DFT results

[LAK on r²SCAN geometries] amorphous InGaZnO4 of low density (4.75 g/cm³), H atom (neighbours Zn at 1.65 Å (which has 3 O), Zn at 1.68 Å (4 O); nearest O at 2.56 and 2.68 Å) at an O vacancy holding one H (charge +1; as H on metal; the missing O was bonded to 1 In, 1 Ga and 2 Zn; nearest metals Zn at 1.7 Å, Zn at 1.9 Å, Ga at 2.2 Å, In at 2.5 Å and Zn at 3.1 Å) (remark: such values missed their lab check, which had only other elements; a learned potential made the glass): ²H quadrupolar coupling constant (C_Q) = 0.076 MHz, asymmetry parameter of the nuclear quadrupole interaction = 0.29